Calculated properties

Formula & Symmetry & Method & Result \\
\hline
ScTi5 & #189 & RPA@r2SCAN & formation energy per atom 0.03 eV per atom \\
TaRhCoZn & I-4m2 & HSE06 hybrid DFT & electronic density of states near the Fermi level (within about 0.2 eV) 0.249 states/eV per atom; Fermi-surface average of v_F 7.064 10⁵ m/s; Voigt–Reuss–Hill shear modulus 102.0 GPa; aggregate Young's modulus Y (VRH) 266.7 GPa; C11 314.5 GPa; C12 168.4 GPa \\